[HSE06-D3(BJ)//r2SCAN+rVV10 with a ωB97M-V cluster correction] β-Si3N4(0001) surface with 6.0 NH2 groups and 6.0 NH groups per nm², etch step (*N)2(*NH)SiH + HF(g) + H2O(g) → (*N)2SiHF···*NH2 + H2O(g) (HF adding across the Si-N back bond (to *NH), with H2O as the proton's relay), lateral cell size: 1.50 nm² (remark: r2SCAN+rVV10 missed its lab check on barriers): activation barrier (from the adsorbed state) = 1.27 eV, overall barrier (largest rise from any state to a later one, desorption included) = 1.31 eV
[r2SCAN meta-GGA] C in Fd-3m, cleavage through a sheet of interstitial H in the (111) plane, 36.48 H per nm² or 2 per primitive cell of the plane, neutral cell, cut between atomic planes 1.54 Å apart (remark: the guests by themselves already part the crystal): rigid separation energy (rigidly separated, far apart) = 0.030 J/m²
[PBE0-D3(BJ)/SMD//B3LYP-D4] H3PO4-assisted hydrolysis of the Si–N bond of SiF2-NH in the SiF2NH(SiH2NH)2 ring (a silicon nitride cluster model) in aqueous solution, associative pathway, 3 additional explicit waters, etchant concentration 1 mol/L (remark: this method missed its lab check): Gibbs energy of the seventh intermediate relative to the separated reactants (adduct, 25 °C) = 21.6 kJ/mol, Gibbs energy of the seventh transition state relative to the separated reactants (Si-N breaks, 25 °C) = 28.0 kJ/mol, Gibbs energy of the product complex relative to the separated reactants (25 °C) = -32.9 kJ/mol
[r2SCAN meta-GGA] o-HfO2 in Pca21, #29, C–Ti complex (C_{O}–Ti_{Hf}), charge +2, at a 3-fold site of O, C1 symmetry, local vibrational mode: the only one (remark: its lab check passed, but had no case like this): harmonic wavenumber = 953 cm-1, harmonic wavenumber (¹³C in place of ¹²C at the defect's C) = 926 cm-1
[harmonic transition-state theory on optB88-vdW//rev-vdW-DF2] Si2H6* → SiH3SiH2* + H* over Si-terminated TaSi2(10-12) in the presence of 7.9 CH3O per nm², periodic surface cell of 1.53 square nanometres (remark: the same calculation in rev-vdW-DF2 missed its lab check on clean surfaces' barriers; the layer has a lower arrangement that the search missed; the surface itself rearranges; counts from the reactant's rearranged layer; the top may be too high, as its layer is in a higher form than the reactant's; the search may have missed a lower arrangement of the layer; may include a further rebuilding of the surface; the barrier may be far too high, as the top wasn't joined to the reactant; any barrier to entering the layer is left out; no saddle, as the path falls straight to the products): log10 of the reaction probability per collision from the gas (300 °C, if the layer doesn't block it) = -8.5
[TASK] Ge dangling bond with three Ge back-bonds in the near-interface region of Ge(110) covered by GeO2, z = 0.9 Å into Ge, with z = 0 at interface 1 (remark: one site in one model; one charge is only metastable; the same calculation in HSE06 failed its lab check on Si and SiC): transition level above valence band of Ge (+1/0) = -0.51 eV, transition level above valence band of Ge (0/-1) = -0.05 eV
[LAK on r2SCAN geometries] a-InGaZnO (In:Ga:Zn = 3:1:1), O atom (bonded to 4 In; 3.20 Å from the defect) at an O vacancy (charge 0; the missing O was bonded to 4 In; nearest metals In at 1.8 Å, In at 2.1 Å, In at 2.4 Å, In at 2.6 Å and In at 3.8 Å) (remark: such values missed their lab check; a learned potential made the glass): quadrupole coupling C_Q of ¹⁷O = 2.60 MHz
[ωB97M-V//ωB97X-D3(BJ)] gaseous MoCl2I2: ground-state spin multiplicity = 3
[PBEsol ΔSCF on r2SCAN+rVV10 geometries] bare TiN(100), surface Ti atom (bonded to 5 N, and to Se of the adsorbate; 0.1 Å below the adsorbate-free surface's top heavy atom) beside intact adsorbed H2Se, coverage 0.86 per nm² (remark: its lab check passed, but had no case like this): core-level Ti 2p3/2 binding-energy shift (relative to the substrate's own line) = 0.04 eV
[PBEsol on HSE06 geometries] monoclinic Ga2O3, Fe–Mg complex (Fe_{Ga}–Mg_{Ga}), charge -1, spin 5/2, on the Ga site with 6 O at a mean 2.00 Å and the Ga site with 6 O at a mean 2.00 Å, about C1 symmetry, nucleus: Mg with 6 O at 2.00 to 2.14 Å, part of the defect, 3.01 Å from the atom with the most spin: quadrupole coupling eQVzz/h of ²⁵Mg = 3.89 MHz, net spin on the atom (in its Voronoi cell) = 0.004 electrons
[binary-encounter-Bethe (BEB) theory on G0W0 levels//ωB97X-D3(BJ)] gaseous YCl2(NCO), name: dichloro(isocyanato)yttrium (remark: not checked against measurements): total electron-impact ionization cross section at 100 eV = 15.2 Å², total electron-impact ionization cross section at 200 eV = 12.1 Å², total electron-impact ionization cross section at 500 eV = 7.16 Å², total electron-impact ionization cross section at 1000 eV = 4.35 Å²
[B3LYP-D4/C-PCM with 12 explicit outer waters] neutral complex [Mn(H3SiO4)2(H2O)4] in water, octahedral, sextet, ligand bound by 2 O, protonated at O ×6; ligand, in any protonation state: silicate: mean bond length from Mn to the ligand's O = 2.094 Å, mean bond length from Mn to water = 2.315 Å, number of hydrogen bonds donated to the outer waters = 11, number of hydrogen bonds accepted from the outer waters = 7
[DD-RSH-CAM] zinc-blende InP in F-43m, Cu on In's site: distance from the Cu atom to its nearest neighbour, P (charge -1) = 2.41 Å, displacement of the Cu atom from the lattice site (charge -1) = 0.03 Å, distance from the Cu atom to its nearest neighbour, P (charge -2) = 2.35 Å, displacement of the Cu atom from the lattice site (charge -2) = 0.03 Å
[ωB97M-V/SMD//B3LYP-D4] intermediate in the aqueous cleavage of the Hf-N bond of HfF3-NH2 (a cluster model of the oxidised surface of a nitride of Hf) by H3PO4, 3 further explicit waters, etchant at 1 mol/L, a path on which the metal first binds the new group; at this point: with the bond whole and a new group other than water on the metal: Hf-N Wiberg bond order (bond to the leaving group) = 0.35, intrinsic atomic orbital charge on the central Hf = 1.87 e, intrinsic atomic orbital charge on the leaving N = -0.81 e
[r2SCAN meta-GGA] interstitial Na in amorphous HfSiO4, charge state +1, averaged over the lowest-energy site in each cell (remark: this method missed its lab check; a learned potential made the glass): distance from Na to its nearest atom = 2.23 Å
[r2SCAN-D4/SMD//B3LYP-D4] cleavage of the Si–Si bond in the Si cluster model SiH(SiH3)2-SiH3 by aqueous HF2⁻, associative pathway, 2 additional explicit waters, etchant concentration 1 mol/L (remark: this method missed its lab check; the change with temperature is unreliable): log10 of the Eyring rate per bond in s⁻¹ (80 °C, 1 mol/L of etchant) = -4.4
[rev-vdW-DF2] HCOOH* → CHOH* + O* on acac-precovered Mo(321) (1.8 acac/nm²), 1.67 nm² cell, acac: acetylacetonate (remark: the layer has a lower arrangement that the search missed): O-C distance in the transition state (breaking bond) = 1.76 Å, magnitude of the transition state's imaginary frequency (rigid slab) = 534 cm-1, net Bader charge on the adsorbate in the transition state = -1.30 e, zero-point correction to the forward barrier = -0.12 eV
[r2SCAN+rVV10] InMe3 adsorbed on bare zinc-blende ZnS(110), non-dissociative adsorption, θ = 0.82 nm⁻²: shortest bond from adsorbate In to surface S = 2.78 Å, largest change in In-C bond length on adsorption = 0.034 Å
[rev-vdW-DF2] (101) surface of α-cristobalite SiO2 with 4.9 Q³ silanols/nm², band of the N-Si stretch of SiH bonded to two N and O (mixed with the symmetric N-C stretch of CH3 bonded to N; one mode per cell) at the reacting site after the step Hf-O-H* + SiH(NMe2)3 → Hf-O-SiH(NMe2)2* + HNMe2 (earlier: HfCl4 binds at O-H and loses Cl as HCl, then H2O replaces the grafted group's Cl with OH, releasing HCl (three times)), slab model with a cell area of 1.6 nm² (remark: such values missed their lab check in r2SCAN+rVV10; the product may have lower forms): harmonic wavenumber = 590 cm-1
[PBEsol ΔSCF on r2SCAN geometries] 4H-SiC, B–Cl complex (B_{Si}–Cl_{C}), 4H polytype, charge 0, on the C site with 4 Si at 1.88 to 1.90 Å and the Si site with 4 C at 1.88 to 1.89 Å, atom: Si with 3 C at 1.85 Å and 3 Si at 2.48 to 2.49 Å, 2.6 Å from the defect (remark: such values missed their lab check; the frozen core may make Si's shifts 10 to 20% too large): core-level Si 2p binding-energy shift (relative to the same site in the perfect crystal) = -1.02 eV, core-level Si 2p binding-energy shift (relative to the mean over Si's sites in the perfect crystal) = -1.04 eV
[r2SCAN meta-GGA] La/P co-substituted Pca2₁ HfO2 (La on 3.12% of cation sites, P on 3.12% of cation sites), no applied stress, one SQS realization with cell contents Hf30LaPO64 (remark: not checked against measurements): computed band gap (counting any defect levels) = 4.7 eV
[optB88-vdW//rev-vdW-DF2] AlCl on the (100) surface of rhodium (remark: the same calculation in rev-vdW-DF2 missed its lab check): adsorption energy (negative if bound) = -3.72 eV, formation energy (against Al(s), HCl(g) and H2(g)) = -3.52 eV
[PBEsol on r2SCAN+rVV10 geometries] freestanding (100)-oriented film of SnO2 in the α-PbO2 structure (Pbcn, 3 cation layers thick), indexing cell: 4.7 × 5.7 × 5.2 Å, adsorbates: none (remark: not checked against measurements): surface energy (mean of both faces) = 1.7 J/m², energy relative to the bulk rutile (P42/mnm) phase = 1100.7 meV per cation, energy of the crystal that it was cut from relative to the bulk rutile (P42/mnm) phase = 42.4 meV per cation, magnitude of the difference between its faces' vacuum levels = 0.00 eV
[HSE06 hybrid DFT] H_i close to the Ge(001)–SiO2 boundary, on the a-SiO2 side, 1.0 Å from interface 2, bonds: 1 O at charge +1, 1 Ge at charge -1 (remark: one site in one model; a metastable level; its rebonding leaves an atom further out short of a bond; the H stays a proton, with its electrons on the stack's own atoms; its depth differs with its charge; this method missed its lab check; includes rebonding): mass-weighted displacement ΔQ between the charge states (0/-1) = 12.5 amu^½ Å